Task: estimate the perturbation theory (r²SCAN) result for orthorhombic VBiCa2O6 (Cmc21).
Answer: ε_inf specified in the AMSET settings 3.9

Q: What does perturbation theory (r²SCAN) give for Cu2ZnTiTe4 (P-42m) (temperature: 900, bands: hse06, carriers: holes, doping: 19)?
A: The ε_inf specified in the AMSET settings is 8.3.

Q: What does perturbation theory (r²SCAN) give for rhombohedral Ta2Au3Cu3Te8 (R3m) (temperature: 600, bands: hse06, carriers: holes, doping: 19)?
A: The ε_inf specified in the AMSET settings is 9.4.

Task: estimate the perturbation theory (r²SCAN) result for tetragonal ThBiNSe2 (P4/nmm) (temperature: 600, bands: hse06, carriers: electrons, doping: 19).
Answer: ε_inf specified in the AMSET settings 16.7

Q: What does perturbation theory (r²SCAN) give for orthorhombic AlAuTe2 (Ibam) (temperature: 600, bands: hse06, carriers: electrons, doping: 19)?
A: The ε_inf specified in the AMSET settings is 8.3.

Q: What does perturbation theory (r²SCAN) give for orthorhombic In3TlS3 (Pnnm) (temperature: 600, bands: hse06, carriers: holes, doping: 19)?
A: The ε_inf specified in the AMSET settings is 9.2.

Task: estimate the r²SCAN result for cubic Rh2ZnSe4 (Fd-3m) (temperature: 600, carriers: electrons, doping: 19).
Answer: ε_inf specified in the AMSET settings 14.4

Task: estimate the perturbation theory (r²SCAN) result for rhombohedral ordered Bi2Te2.5S0.5 (R-3m) (temperature: 300, bands: hse06, carriers: electrons, doping: 19).
Answer: ε_inf specified in the AMSET settings 21.0

Task: estimate the perturbation theory (r²SCAN) result for monoclinic ordered ZnSiSb0.5As1.5 (C2).
Answer: ε_inf specified in the AMSET settings 12.1

Task: estimate the perturbation theory (r²SCAN) result for tetragonal ordered Mg0.2Cd0.8Te (I-4m2).
Answer: ε_inf specified in the AMSET settings 6.9

Q: What does perturbation theory (r²SCAN) give for monoclinic AuAsTe (C2/c) (temperature: 300, bands: hse06, carriers: holes, doping: 19)?
A: The ε_inf specified in the AMSET settings is 30.2.

Task: estimate the perturbation theory (r²SCAN) result for cubic PtTiSi (F-43m) (temperature: 900, bands: hse06, carriers: holes, doping: 19).
Answer: ε_inf specified in the AMSET settings 16.3

Task: estimate the perturbation theory (r²SCAN) result for triclinic GaInAuAgTe3Se (P1) (temperature: 900, bands: hse06, carriers: holes, doping: 19).
Answer: ε_inf specified in the AMSET settings 10.4

Task: estimate the perturbation theory (r²SCAN) result for Au3Ge2Si3P6 (I-43m) (temperature: 900, bands: hse06, carriers: holes, doping: 19).
Answer: ε_inf specified in the AMSET settings 21.1

Task: estimate the perturbation theory (r²SCAN) result for TlSe-type InTlS2 (I4/mcm) (temperature: 600, bands: hse06, carriers: electrons, doping: 19).
Answer: ε_inf specified in the AMSET settings 6.9

Task: estimate the perturbation theory (r²SCAN) result for monoclinic AuCuSiTe3 (P21) (temperature: 600, bands: hse06, carriers: electrons, doping: 19).
Answer: ε_inf specified in the AMSET settings 14.8